r2SCAN+rVV10 predicts that wurtzite AlN with Ca on 25% of the cation sites and Ti on 25% of the cation sites (stress-free, one quasi-random Al24Ca12Ti12N48 cell) has a longitudinal sound speed along c at open circuit of 8.17 km/s. r2SCAN gives arsenic-substituted AlN in the wurtzite structure at an anion-site concentration of 4.17% (supercell of Al₄₈N₄₆As₂, σ_ij = 0 for all components) a longitudinal sound speed along c at open circuit of 10.88 km/s. PBEsol gives wurtzite Al₀.₈₃Sc₀.₁₇N with 12.5% Lu on the cation sublattice (unstressed, disorder represented by a single Al₃₄Sc₈Lu₆N₄₈ quasirandom cell) a longitudinal sound speed along c at open circuit of 7.59 km/s. r2SCAN+rVV10 gives wurtzite AlN with Zn on 25% of the cation sites and Sn on 25% of the cation sites (stress-free, one quasi-random Al24Zn12Sn12N48 cell) a longitudinal sound speed along c at open circuit of 8.08 km/s. r2SCAN+rVV10 gives wurtzite Al₀.₇₅Sc₀.₂₅N doped with Mg on 18.8% of cation sites and charge-compensated by vacancies on 6.25% of the N sites (unstressed, disorder represented by a single Al₂₇Sc₁₂Mg₉N₄₅ quasirandom cell) a longitudinal sound speed along c at open circuit of 7.25 km/s. LDA predicts that wz-GaN:Zn,Hf with 12.5% Zn and 12.5% Hf as percentages of all cation sites (unstressed, disorder represented by a single Ga₃₆Zn₆Hf₆N₄₈ quasirandom cell) (remark: not checked against measurements) has a longitudinal sound speed along c at open circuit of 6.72 km/s. PBEsol predicts that wurtzite AlN with Lu on 8.33% of the cation sites ((0001) film at -2% biaxial strain, one quasi-random Al44Lu4N48 cell) (remark: not checked against measurements) has a longitudinal sound speed along c at open circuit of 9.46 km/s. LDA predicts that wurtzite GaN with Ca on 16.7% of the cation sites and Sn on 16.7% of the cation sites (stress-free, one quasi-random Ga32Ca8Sn8N48 cell) (remark: not checked against measurements; the gap is narrow, which makes responses unsure) has a longitudinal sound speed along c at open circuit of 6.84 km/s. r2SCAN+rVV10 predicts that wz-GaN:Ca,Zr with 8.33% Ca and 8.33% Zr as percentages of all cation sites ((0001)-oriented film at +2% biaxial strain, single Ga₄₀Ca₄Zr₄N₄₈ special quasirandom structure) (remark: not checked against measurements) has a longitudinal sound speed along c at open circuit of 7.12 km/s. LDA predicts that wz-GaN:Mg,Nb with 25% Mg and 12.5% Nb as percentages of all cation sites (unstressed, disorder represented by a single Ga₃₀Mg₁₂Nb₆N₄₈ quasirandom cell) (remark: not checked against measurements) has a longitudinal sound speed along c at open circuit of 7.16 km/s. PBEsol predicts that wurtzite AlN with 50% Lu on the cation sublattice (unstressed, disorder represented by a single Al₂₄Lu₂₄N₄₈ quasirandom cell) has a longitudinal sound speed along c at open circuit of 5.40 km/s. HSE06 predicts that wurtzite ZnO with In on 12.5% of the cation sites and compensating vacancies on 6.25% of the cation sites (stress-free, one quasi-random Zn39In6O48 cell) (remark: not checked against measurements) has a longitudinal sound speed along c at open circuit of 5.59 km/s. LDA predicts that wurtzite GaN with Mg on 16.7% of the cation sites and Ti on 16.7% of the cation sites ((0001) film at 0% biaxial strain, one quasi-random Ga32Mg8Ti8N48 cell) (remark: not checked against measurements) has a longitudinal sound speed along c at open circuit of 7.58 km/s. HSE06 gives wurtzite Al₀.₈₃Sc₀.₁₇N with 16.7% La on the cation sublattice (unstressed, disorder represented by a single Al₃₂Sc₈La₈N₄₈ quasirandom cell) a longitudinal sound speed along c at open circuit of 7.92 km/s. LDA gives wurtzite Ga₀.₇₅Sc₀.₂₅N with 12.5% Y on the cation sublattice (unstressed, disorder represented by a single Ga₃₀Sc₁₂Y₆N₄₈ quasirandom cell) (remark: not checked against measurements) a longitudinal sound speed along c at open circuit of 6.63 km/s. r2SCAN+rVV10 gives wurtzite AlN with Sb on 25% of the cation sites (stress-free, one quasi-random Al36Sb12N48 cell) a longitudinal sound speed along c at open circuit of 8.15 km/s. r2SCAN+rVV10 gives O-doped wurtzite Al₀.₆₇Sc₀.₃₃N with O on 6.25% of anion sites and charge-compensating vacancies on 2.08% of cation sites (unstressed, disorder represented by a single Al₃₁Sc₁₆N₄₅O₃ quasirandom cell) a longitudinal sound speed along c at open circuit of 8.71 km/s. LDA predicts that wurtzite GaN with Dy on 4.17% of the cation sites (stress-free, one quasi-random Ga46Dy2N48 cell) (remark: not checked against measurements) has a longitudinal sound speed along c at open circuit of 7.70 km/s. PBEsol predicts that wurtzite GaN with Yb on 25% of the cation sites (stress-free, one quasi-random Ga36Yb12N48 cell) (remark: not checked against measurements) has a longitudinal sound speed along c at open circuit of 6.01 km/s. r2SCAN+rVV10 predicts that wurtzite Al₀.₆₇Sc₀.₃₃N with Be on 8.33% of the cation sites and O on 8.33% of the anion sites (unstressed, disorder represented by a single Al₂₈Sc₁₆Be₄N₄₄O₄ quasirandom cell) has a longitudinal sound speed along c at open circuit of 8.54 km/s. r2SCAN+rVV10 gives wurtzite Al₀.₇₅Sc₀.₂₅N:Ti with 18.8% cation-site substitution and 6.25% of cation sites vacant for charge compensation (unstressed, disorder represented by a single Al₂₄Sc₁₂Ti₉N₄₈ quasirandom cell) a longitudinal sound speed along c at open circuit of 7.61 km/s. r2SCAN+rVV10 predicts that wz-AlN:Zn,Si with 8.33% Zn and 8.33% Si as percentages of all cation sites ((0001)-oriented film at 0% biaxial strain, single Al₄₀Zn₄Si₄N₄₈ special quasirandom structure) (remark: not checked against measurements) has a longitudinal sound speed along c at open circuit of 10.68 km/s. HSE06 predicts that layer-ordered wurtzite GaN with Sc on 33.3% of cation sites, filling one basal plane after the next adjacent one (supercell of Ga₃₂Sc₁₆N₄₈, σ_ij = 0 for all components) (remark: not checked against measurements) has a longitudinal sound speed along c at open circuit of 7.69 km/s. r2SCAN+rVV10 predicts that wurtzite GaN doped with Ca on 6.25% of cation sites and charge-compensated by vacancies on 2.08% of the N sites (unstressed, disorder represented by a single Ga₄₅Ca₃N₄₇ quasirandom cell) (remark: not checked against measurements) has a longitudinal sound speed along c at open circuit of 7.69 km/s. r2SCAN+rVV10 predicts that wurtzite Al0.75Sc0.25N with Zn on 18.8% of the cation sites and compensating vacancies on 6.25% of the N sites (stress-free, one quasi-random Al27Sc12Zn9N45 cell) has a longitudinal sound speed along c at open circuit of 7.83 km/s. PBEsol predicts that wz-GaN:Mg,Si with 8.33% Mg and 8.33% Si as percentages of all cation sites ((0001)-oriented film at 0% biaxial strain, single Ga₄₀Mg₄Si₄N₄₈ special quasirandom structure) (remark: not checked against measurements) has a longitudinal sound speed along c at open circuit of 8.06 km/s. r2SCAN gives wurtzite GaN with Zn on 8.33% of the cation sites and Si on 8.33% of the cation sites ((0001) film at -2% biaxial strain, one quasi-random Ga40Zn4Si4N48 cell) (remark: not checked against measurements) a longitudinal sound speed along c at open circuit of 8.45 km/s. PBEsol predicts that wurtzite Zn₀.₆₇Mg₀.₃₃O with 8.33% Sr on the cation sublattice (unstressed, disorder represented by a single Zn₂₈Mg₁₆Sr₄O₄₈ quasirandom cell) (remark: not checked against measurements) has a longitudinal sound speed along c at open circuit of 6.31 km/s. PBEsol predicts that wurtzite Al₀.₇₅Sc₀.₂₅N doped with Mg on 12.5% of cation sites and charge-compensated by vacancies on 4.17% of the N sites (unstressed, disorder represented by a single Al₃₀Sc₁₂Mg₆N₄₆ quasirandom cell) has a longitudinal sound speed along c at open circuit of 8.24 km/s. r2SCAN predicts that wurtzite GaN with Sc on 41.7% of the cation sites ((0001) film at -3% biaxial strain, one quasi-random Ga28Sc20N48 cell) (remark: not checked against measurements) has a longitudinal sound speed along c at open circuit of 7.63 km/s. r2SCAN+rVV10 predicts that wurtzite Al₀.₇₅Sc₀.₂₅N with 25% Ga on the cation sublattice (unstressed, disorder represented by a single Al₂₄Sc₁₂Ga₁₂N₄₈ quasirandom cell) has a longitudinal sound speed along c at open circuit of 8.56 km/s. LDA predicts that wurtzite Al₀.₈₃Sc₀.₁₇N with 4.17% Lu on the cation sublattice (unstressed, disorder represented by a single Al₃₈Sc₈Lu₂N₄₈ quasirandom cell) has a longitudinal sound speed along c at open circuit of 8.92 km/s.